At the DFT-r2SCAN level, BaGa4O7 (P63/m) shows a dE_g/dP of 49.4 meV/GPa, a theoretical volume deformation potential of the band gap a<sub>V</sub> of -7.41 eV, a theoretical a<sub>V</sub> (lowest direct gap) of -7.69 eV and a K of 150 GPa.

According to DFT-r2SCAN, MgCdS<sub>2</sub> (P3m1) has a dE_g/dP of 50.8 meV/GPa, a theoretical volume deformation potential of the band gap a<sub>V</sub> of -3.04 eV, a theoretical a<sub>V</sub> (lowest direct gap) of -3.04 eV and a K of 59.8 GPa.

According to DFT-r2SCAN, Rb2Li14Pb3O14 (Immm) has a dE_g/dP of 61.6 meV/GPa, a theoretical volume deformation potential of the band gap a<sub>V</sub> of -4.87 eV, a theoretical a<sub>V</sub> (lowest direct gap) of -4.72 eV and a K of 79.0 GPa.

At the r2SCAN+rVV10 level, CsScP2Se7 (C2) shows a dE_g/dP of -41.7 meV/GPa, a theoretical volume deformation potential of the band gap a<sub>V</sub> of 0.71 eV, a theoretical a<sub>V</sub> (lowest direct gap) of 0.71 eV and a K of 17.0 GPa.

At the DFT-r2SCAN level, CaY<sub>2</sub>Si<sub>2</sub>S<sub>8</sub> (Cc) shows a dE_g/dP of -39.0 meV/GPa, a theoretical volume deformation potential of the band gap a<sub>V</sub> of 1.72 eV, a theoretical a<sub>V</sub> (lowest direct gap) of 1.54 eV and a K of 44.0 GPa.

According to r2SCAN+U, Ba<sub>5</sub>V<sub>5</sub>O<sub>14</sub> (C2) has a dE_g/dP of 14.5 meV/GPa, a theoretical volume deformation potential of the band gap a<sub>V</sub> of -1.51 eV, a theoretical a<sub>V</sub> (lowest direct gap) of -1.49 eV, a volume dependence of the magnetic moment, ∂ln m/∂ln V of 0.13 and a K of 104 GPa.

At the DFT-r2SCAN level, BaZn<sub>2</sub>Si<sub>2</sub>O<sub>7</sub> (Cmcm) shows a dE_g/dP of 24.7 meV/GPa, a theoretical volume deformation potential of the band gap a<sub>V</sub> of -2.23 eV, a theoretical a<sub>V</sub> (lowest direct gap) of -2.88 eV and a K of 90.2 GPa.

At the r2SCAN+rVV10 level, triclinic C₁₃H₁₃AgN₂O₂S (P1̄) shows a dE_g/dP of -116 meV/GPa, a theoretical volume deformation potential of the band gap a<sub>V</sub> of 1.49 eV, a theoretical a<sub>V</sub> (lowest direct gap) of 0.16 eV and a K of 12.9 GPa.

According to r2SCAN+rVV10, CaSc<sub>2</sub>Te<sub>4</sub> (P2/m) has a dE_g/dP of -65.8 meV/GPa, a theoretical volume deformation potential of the band gap a<sub>V</sub> of 2.59 eV, a theoretical a<sub>V</sub> (lowest direct gap) of 2.59 eV and a K of 39.3 GPa.

According to DFT-r2SCAN, Ba<sub>2</sub>LaF<sub>6</sub> (Immm) has a dE_g/dP of -17.1 meV/GPa, a theoretical volume deformation potential of the band gap a<sub>V</sub> of 1.17 eV, a theoretical a<sub>V</sub> (lowest direct gap) of -1.15 eV, a volume dependence of the magnetic moment, ∂ln m/∂ln V of 0.00 and a K of 68.3 GPa.

According to DFT-r2SCAN, Sr2SiS8O28 (P21/c) has a dE_g/dP of 68.6 meV/GPa, a theoretical volume deformation potential of the band gap a<sub>V</sub> of -1.60 eV, a theoretical a<sub>V</sub> (lowest direct gap) of -1.60 eV and a K of 23.3 GPa.

At the DFT-r2SCAN level, Ba2YPaO6 (C2/m) shows a dE_g/dP of 10.6 meV/GPa, a theoretical volume deformation potential of the band gap a<sub>V</sub> of -1.31 eV, a theoretical a<sub>V</sub> (lowest direct gap) of -1.38 eV and a K of 124 GPa.

At the DFT-r2SCAN level, double perovskite LiLa<sub>2</sub>OsO<sub>6</sub> shows a dE_g/dP of -19.5 meV/GPa, a theoretical volume deformation potential of the band gap a<sub>V</sub> of 2.00 eV, a theoretical a<sub>V</sub> (lowest direct gap) of 2.00 eV, a volume dependence of the magnetic moment, ∂ln m/∂ln V of 0.16 and a K of 103 GPa.

At the r2SCAN+rVV10 level, K6NbAs3O (P213) shows a dE_g/dP of 116 meV/GPa, a theoretical volume deformation potential of the band gap a<sub>V</sub> of -2.60 eV, a theoretical a<sub>V</sub> (lowest direct gap) of -2.62 eV and a K of 22.5 GPa.

According to DFT-r2SCAN, TlH<sub>2</sub>PO<sub>4</sub> (P2<sub>1</sub>/c) has a dE_g/dP of 27.4 meV/GPa, a theoretical volume deformation potential of the band gap a<sub>V</sub> of -0.74 eV, a theoretical a<sub>V</sub> (lowest direct gap) of -1.20 eV and a K of 27.1 GPa.

According to r2SCAN+rVV10, Al<sub>2</sub>SeS<sub>2</sub> (I4<sub>1</sub>md) has a dE_g/dP of -33.3 meV/GPa, a theoretical volume deformation potential of the band gap a<sub>V</sub> of 1.11 eV, a theoretical a<sub>V</sub> (lowest direct gap) of 2.32 eV and a K of 33.3 GPa.